First-principles data

Crystal	Symmetry	Case	Functional	Remark	Result
Al$_6$Ga	C2/m, monoclinic	V$_{Ga}^{0}$, 35-atom host supercell, Al-rich regime	DFT (PBE)	doubtful: it includes the strain energy of another functional's geometry	defect formation enthalpy ΔH$_f$ 0.4 eV
Al$_6$As$_5$P (10$\bar{1}$0)	P31m, trigonal	slab thickness = 18.1 Å	DFT (PBE)	-	average nearest-neighbour interatomic distance 2.431 Å; film thickness (nucleus to nucleus) 16.50 Å; shortest interatomic contact 2.374 Å
Al$_2$NiCo	P2$_1$, monoclinic	-	MEAM (force field)	-	volume 12 Å³ per atom
ZnSiS$_3$	Cc, monoclinic	-	MACE-MPA-0 (machine-learned potential)	-	lowest zone-centre optic mode frequency (negative when imaginary) 70.75 cm⁻¹
GaIn$_3$Se$_4$	Pm, monoclinic	sheet, 1 monolayer	PBE+D3(BJ)	doubtful	orientationally averaged effective hole mass (harmonic average) 7.047 m_e
HfB$_2$	Cmmm, orthorhombic	-	DFT (r2SCAN)	-	density of states within about 0.4 eV of the Fermi energy 0.087 states/eV per atom
RuMgN$_2$ (11$\bar{2}$0)	R3m, rhombohedral	slab thickness = 8.2 Å	r²SCAN+rVV10	-	electron affinity χ 3.8 eV
Sn$_2$CuCoAu$_4$	I4mm, tetragonal	-	MS2	doubtful: the cell and its end members may not have kept one structure	E$_{mix}$ (ref. Au$_2$CuSn and Au$_2$CoSn, both P4mm) 37.95 meV atom⁻¹